formula & case & method & length of the shortest molybdenum–molybdenum bond [Å] & maximum bond distance r$_{max}$(Mo–Mo) [Å] & Mo(surface)-N(adsorbate) bond distance [Å] \\
\hline
adsorbate-free Mo(110) & surface Mo atom (bonded to 10 Mo, and to N of the adsorbate; 0.1 Å above the adsorbate-free surface's top heavy atom) beside intact adsorbed HNEt2, coverage 0.89 per nm² & r2SCAN+rVV10 & 2.71 & 3.17 & 2.33 \\